* θ-Al2O3, N_O defect, on the O site with 3 Al neighbours at a mean 1.83 Å, net spin 0 μB at charge +3 and 1 μB at charge +2: hybrid DFT (HSE06) (remark: it has rearranged away from the named sites; the same atoms are lower as another defect) configuration-coordinate difference ΔQ between the q = +3 and q = +2 equilibrium geometries 4.65 amu^½ Å, maximum atomic displacement between charge states +3 and +2 0.68 Å